{"compound": "trigonal YC6Te2", "space_group": "P-3m1", "method": "r2SCAN+rVV10", "magnetic moment [μB per atom]": 0.00}
{"compound": "LuMnAl", "space_group": "P4/nmm", "method": "r2SCAN", "magnetic moment [μB per atom]": 0.00}
{"compound": "In4PbBi4", "space_group": "P3m1", "method": "r2SCAN", "magnetic moment [μB per atom]": 0.00}
{"compound": "KMgZr2F11", "space_group": "Cm", "method": "r2SCAN", "magnetic moment [μB per atom]": 0.00}